formula & symmetry & functional & remark & result \\
\hline
GeIr2O5 & P1 & DFT-r2SCAN & - & mean atomic volume 10.6 Å³/atom \\
Sr₇P₂O₄ & I4/mmm & DFT-r2SCAN & - & ρ_calc 3.88 g/cm³; crystal binding energy relative to isolated atoms 4.51 eV atom⁻¹ \\
bobierrite (Mg₃(PO₄)₂·8H₂O) & - & G0W0@r2SCAN & - & calculated difference between the direct and fundamental G0W0 band gaps without excitonic effects 0.00 eV \\
NiCoTe₃ & P3̄1m & r2SCAN+rVV10 & the magnetic order is undecided & total magnetic moment per atom 0.00 Bohr magnetons per atom \\